Simulation summary

With HSE06@PBE, we obtain for chalcopyrite AGSe (I4̄2d) a theoretical smallest direct gap of 1.313 eV. In experiments on it, the band gap is 1.83 eV (chalcopyrite, 300 K).
With DD-r2SCANH, we obtain for C₈H₆BrN₃O₂ (P1̄) (-1.2% isotropic strain within the (001) plane) a theoretical smallest direct gap of 5.526 eV.
Calculations on PbNiTeO₆ (P312) with hybrid DFT (HSE06) yield a theoretical smallest direct gap of 1.994 eV.
With HSE06+D3(BJ), we obtain for Y2OIBr (C2/m) a theoretical smallest direct gap of 0.579 eV.
With rVV10, we obtain for C₄H₆I₂N₂Zn (Cmcm) a theoretical smallest direct gap of 3.632 eV.
Calculations on TiS2 (P63mc) with GW (G₀W₀@HSE06) yield a theoretical smallest direct gap of 1.452 eV.
With r2SCAN+D3(BJ), we obtain for C₁₃H₉BrN₂O₂Te (P2₁/c) a theoretical smallest direct gap of 1.464 eV.
Calculations on In₃BAl₂Sb₆ (Pmm2) with DFT (r2SCAN) (remark: doubtful: the gap is so narrow that the bands may be crossed or inverted) yield a theoretical smallest direct gap of 0.107 eV.
Calculations on CFN (Pmmn) with GW (G₀W₀@r2SCAN) yield a theoretical smallest direct gap of 10.45 eV.
Calculations on ZrSnPt2Se8 (P1) (+1% biaxial strain in the (001) plane) with GW (G₀W₀@r2SCAN) yield a theoretical smallest direct gap of 1.581 eV.
Calculations on α-yttrium pyrosilicate (P1̄) (-0.5% axial strain in the [001] direction) with hybrid DFT (HSE06) yield a theoretical smallest direct gap of 6.685 eV.
With WC, we obtain for Cu₂SrGeSe₄ (P3₂21) a theoretical smallest direct gap of 0.427 eV.